## an isolated pair of neutral Ba and Hg atoms, lowest electronic state found, head-on collision, by centre-of-mass energy
scalar-relativistic CCSD(T) results
remark: not checked against measurements
distance of closest approach (at 1 eV): 2.826 Å
distance of closest approach (at 3 eV): 2.405 Å
distance of closest approach (at 10 eV): 1.975 Å
distance of closest approach (at 30 eV): 1.635 Å
distance of closest approach (at 100 eV): 1.310 Å
distance of closest approach (at 300 eV): 1.049 Å

## Ar–Rh pair (neutral atoms, isolated), collision: head-on, energy: CM frame, electronic state: lowest found
scalar-relativistic Hartree-Fock results
remark: not checked against measurements
distance of closest approach (at 1 eV): 2.340 Å
distance of closest approach (at 3 eV): 2.003 Å
distance of closest approach (at 10 eV): 1.642 Å
distance of closest approach (at 30 eV): 1.342 Å
distance of closest approach (at 100 eV): 1.035 Å
distance of closest approach (at 300 eV): 0.804 Å

## an isolated pair of neutral Sn and Sb atoms, lowest electronic state found, head-on collision, by centre-of-mass energy
scalar-relativistic ωB97M-V results
remark: not checked against measurements
distance of closest approach (at 1000 eV): 0.733 Å
distance of closest approach (at 3000 eV): 0.529 Å

## Y–Rh pair (neutral atoms, isolated), collision: head-on, energy: CM frame, electronic state: lowest found
scalar-relativistic PBE0 results
remark: not checked against measurements
distance of closest approach (at 1 eV): 1.658 Å
distance of closest approach (at 3 eV): 1.611 Å
distance of closest approach (at 10 eV): 1.501 Å
distance of closest approach (at 30 eV): 1.340 Å
distance of closest approach (at 100 eV): 1.117 Å
distance of closest approach (at 300 eV): 0.904 Å

## Cl–Te pair (neutral atoms, isolated), collision: head-on, energy: CM frame, electronic state: lowest found
scalar-relativistic MP2 results
remark: not checked against measurements
distance of closest approach (at 1000 eV): 0.590 Å

## H–Y pair (neutral atoms, isolated), collision: head-on, energy: CM frame, electronic state: lowest found
scalar-relativistic Hartree-Fock results
remark: not checked against measurements
distance of closest approach (at 1 eV): 1.342 Å
distance of closest approach (at 3 eV): 1.226 Å
distance of closest approach (at 10 eV): 1.005 Å
distance of closest approach (at 30 eV): 0.763 Å
distance of closest approach (at 100 eV): 0.521 Å
distance of closest approach (at 300 eV): 0.3266 Å

## W–Os pair (neutral atoms, isolated), collision: head-on, energy: CM frame, electronic state: lowest found
scalar-relativistic PBE0 results
remark: not checked against measurements
distance of closest approach (at 300 eV): 0.984 Å
distance of closest approach (at 1000 eV): 0.761 Å
distance of closest approach (at 3000 eV): 0.580 Å

## H–I pair (neutral atoms, isolated), collision: head-on, energy: CM frame, electronic state: lowest found
scalar-relativistic LDA results
remark: not checked against measurements
distance of closest approach (at 1 eV): 1.140 Å
distance of closest approach (at 3 eV): 1.083 Å
distance of closest approach (at 10 eV): 0.956 Å
distance of closest approach (at 30 eV): 0.776 Å
distance of closest approach (at 100 eV): 0.543 Å
distance of closest approach (at 300 eV): 0.3611 Å

## an isolated pair of neutral P and Sb atoms, lowest electronic state found, head-on collision, by centre-of-mass energy
scalar-relativistic ωB97M-V results
remark: not checked against measurements
distance of closest approach (at 1000 eV): 0.565 Å

## Ba–Tl pair (neutral atoms, isolated), collision: head-on, energy: CM frame, electronic state: lowest found
scalar-relativistic Hartree-Fock results
remark: not checked against measurements; lacks spin-orbit coupling, which matters here
distance of closest approach (at 1 eV): 2.642 Å
distance of closest approach (at 3 eV): 2.388 Å
distance of closest approach (at 10 eV): 2.033 Å
distance of closest approach (at 30 eV): 1.687 Å
distance of closest approach (at 100 eV): 1.335 Å

## Si–Zr pair (neutral atoms, isolated), collision: head-on, energy: CM frame, electronic state: lowest found
scalar-relativistic Hartree-Fock results
remark: not checked against measurements
distance of closest approach (at 1 eV): 1.979 Å
distance of closest approach (at 3 eV): 1.819 Å
distance of closest approach (at 10 eV): 1.579 Å
distance of closest approach (at 30 eV): 1.319 Å
distance of closest approach (at 100 eV): 1.033 Å
distance of closest approach (at 300 eV): 0.759 Å

## Cs–La pair (neutral atoms, isolated), collision: head-on, energy: CM frame, electronic state: lowest found
scalar-relativistic ωB97M-V results
remark: not checked against measurements
distance of closest approach (at 1000 eV): 0.752 Å
distance of closest approach (at 3000 eV): 0.538 Å

## Mn–Bi pair (neutral atoms, isolated), collision: head-on, energy: CM frame, electronic state: lowest found
scalar-relativistic PBE0 results
remark: not checked against measurements; lacks spin-orbit coupling, which matters here
distance of closest approach (at 1 eV): 2.082 Å
distance of closest approach (at 3 eV): 1.945 Å
distance of closest approach (at 10 eV): 1.717 Å
distance of closest approach (at 30 eV): 1.460 Å
distance of closest approach (at 100 eV): 1.167 Å
distance of closest approach (at 300 eV): 0.904 Å

## Zr–Nb pair (neutral atoms, isolated), collision: head-on, energy: CM frame, electronic state: lowest found
scalar-relativistic MP2 results
remark: not checked against measurements
distance of closest approach (at 30 eV): 1.354 Å
distance of closest approach (at 100 eV): 1.130 Å
distance of closest approach (at 300 eV): 0.905 Å
distance of closest approach (at 1000 eV): 0.656 Å

## Ti–Re pair (neutral atoms, isolated), collision: head-on, energy: CM frame, electronic state: lowest found
scalar-relativistic Hartree-Fock results
remark: not checked against measurements; lacks spin-orbit coupling, which matters here
distance of closest approach (at 10 eV): 1.580 Å
distance of closest approach (at 30 eV): 1.307 Å
distance of closest approach (at 100 eV): 1.059 Å

## an isolated pair of neutral Br and Pd atoms, lowest electronic state found, head-on collision, by centre-of-mass energy
scalar-relativistic LDA results
remark: not checked against measurements
distance of closest approach (at 1000 eV): 0.648 Å
distance of closest approach (at 3000 eV): 0.464 Å